Simulation summary

r2SCAN+rVV10 predicts that the etch step HF(g) → F (on 1 Zn) + H (on 1 S), with the surface's Zn-S parted (HF splitting its H-F bond, starting over Zn and S) on bare zinc-blende ZnS(110) (1.22 nm² cell) has a r(F-H) at the TS, bond broken of 1.35 Å and a lower bound on the imaginary-mode wavenumber of the transition state of 117 cm⁻¹.